{"compound": "layered hexagonal (held flat) GaN with Gd on 8.33% of the cation sites", "system": "clamped to the wurtzite phase's (0001) plane at +1% biaxial strain, one quasi-random Ga44Gd4N48 cell", "method": "GGA-PBEsol", "remark": "not checked against measurements", "lattice constant a [Å]": 3.272, "lattice constant c [Å]": 5.016}
{"compound": "(2×1)-reconstructed Si(100) surface with each dimer atom capped by one H", "system": "O atom (in C11H21O2; bonded to H and C; donating an H bond to O) of reacted 2,2,6,6-tetramethyl-3,5-heptanedione (enol) (turned into C11H21O2 (with H from the slab, on Si)), at a coverage of 0.42/nm²", "method": "r²SCAN+rVV10", "remark": "other products may be lower", "bond length O-H [Å]": 0.97, "bond length O-C [Å]": 1.36, "hydrogen-bond length from H to its acceptor (donated to O) [Å]": 1.82, "height above the adsorbate-free surface's top heavy atom [Å]": 3.1}
{"compound": "monoclinic HfO2", "space_group": "P2_1/c", "system": "Mo_i defect, charge -3, spin 1/2, about C1 symmetry, nucleus: O with 3 Hf at 2.01 to 2.14 Å, 3.1 Å from the atom with the most spin", "method": "PBEsol on HSE06 geometries", "remark": "this charge is never the stable one", "isotropic ¹⁷O hyperfine coupling a [MHz]": -17.0, "axial ¹⁷O hyperfine coupling b (A∥ = a + 2b) [MHz]": -5.26, "quadrupole coupling eQVzz/h of ¹⁷O [MHz]": 0.77, "net spin on the atom (in its Voronoi cell) [electrons]": 0.053}
{"compound": "monoclinic Ga2O3", "system": "V_O–V_O pair, O sites with 3 Ga ligands, mean bond length 1.91 Å, and 3 Ga ligands, mean bond length 1.87 Å, net spin moment 1 μB when the charge is +3 and 0 μB when it is +2, metastable geometry at charge +3", "method": "HISS", "remark": "one charge is never the lowest (negative U); the pair isn't bound at some charges", "mass-weighted displacement ΔQ between the charge states (+3/+2) [amu^½ Å]": 4.83, "largest displacement of an atom between the charge states (+3/+2) [Å]": 0.38}
{"compound": "polar orthorhombic (Pca21) Hf0.5Zr0.5O2 with Nd on 12.5% of the cation sites and compensating vacancies on 3.12% of the O sites", "system": "fully relaxed Hf14Zr14Nd4O62 supercell, one special quasi-random structure", "method": "r²SCAN+rVV10", "volume per cation site [Å³]": 34.73, "mean polar displacement of the anions from their fluorite sites [Å]": 0.242}
{"compound": "zinc-blende GaP", "space_group": "F-43m", "system": "Si on P's site, charge -1, no free-carrier scattering, 1e20 defects/cm³, 300 K, relaxation-time approximation", "method": "r²SCAN + T-matrix and Boltzmann transport", "remark": "this method missed its lab check on dopants that give free carriers; the defect's scattering is probably a little low", "phonon frequency (below which 50% of the heat is carried) [THz]": 2.0, "phonon mean free path (below which 50% of the heat is carried) [nm]": 800}
{"compound": "CH3NH2 adsorbed on the (010) surface of NiSi with mixed Ni/Si termination (lattice parameters b < a < c)", "method": "detailed balance with unit sticking on RPBE//rev-vdW-DF2", "remark": "the same calculation in rev-vdW-DF2 missed its lab check on binding energies", "log10 of the desorption rate constant in s⁻¹ (200 °C)": 9.9, "log10 of the desorption rate constant in s⁻¹ (300 °C)": 11.0, "log10 of the desorption rate constant in s⁻¹ (400 °C)": 11.8}
{"compound": "gaseous tris(tert-butoxo)bismuth (Bi(OtBu)3)", "system": "Bi atom (bonded to 3 O), in the isolated-molecule limit", "method": "PBEsol ΔSCF on r²SCAN+rVV10 geometries", "remark": "its lab check passed, but lacked some of these elements", "core-level Bi 4f7/2 binding-energy shift (relative to Bi bonded to 3 C in gaseous BiMe3) [eV]": 1.05}